DFT results

- V6GaSi (Pm-3), Ge substituting for Si, 1 out of 4: PBE (remark: doubtful) average DOS within approximately ±0.4 eV of the Fermi level 1.296 states/eV per atom, spin polarization near the Fermi level -7.71 %, total magnetization of the cell 4.607 Bohr magnetons